ordered Cd0.625Hg0.375S (P3m1, No. 156) | hybrid DFT (HSE06) | calculated smallest direct gap: 1.226 eV
LiZrIrGe (F-43m, No. 216) | hybrid DFT (HSE06) (remark: without LO-TO splitting) | highest-frequency Γ mode without LO–TO splitting: 401 cm^-1
TiNiC (P-62m, No. 189) | LDA (VWN) | N(E) within ~0.2 eV of EF: 0.400 states/eV per atom
Ba3HfSn2O9 (P-3m1) | DFT (r2SCAN) | calculated smallest direct gap: 3.612 eV